CaAuF5 [P-1]; DFT (r2SCAN) (remark: doubtful); electron effective mass: 4.07 m_e
La2FeAlO6 [I4/m]; DFT (r2SCAN) (remark: not the ground state; doubtful); electron effective mass: 2.32 m_e